DFT results

Compound  Space group  System  Method  Result
orthorhombic ScTe₅  No. 42  -  r2SCAN+rVV10  crystallographic density D_x 5.45 g cm⁻³; E_hull (compound itself excluded from the hull) 111 meV/atom; cohesive energy per atom 3.28 eV atom⁻¹; density of states at the Fermi level 0.33 per eV per atom
InAs–GaAs alloy (47% GaAs) doped with Mg to 10^19.3 cm⁻³, grown at 500 °C, anion share 0.2 and a hydrogen partial pressure of 10^−1 bar, with a post-growth anneal at 400 °C  -  -  VASP (PBEsol)  log₁₀ of the hole density in cm⁻³ 19.29; log10 of the number of compensating elementary charges per cm³ 17.1; chemical potential excess over saturation 0.120 eV
2H-NbLiS₂ (0001) surface  -  against: TiO2  HSE06, with the vacuum from r2SCAN+rVV10  HSE06-calculated ionization energy (IE) 2.10 eV; E_vac − E_C (HSE06) 0.85 eV
trigonal Nb₂HgTe₄  No. 156  -  vdW-DF3-opt2  barrier height for layer gliding 4.32 meV/Å^2; sliding barrier ΔE_slide (larger value if there are two inequivalent gaps) 4.32 meV/Å^2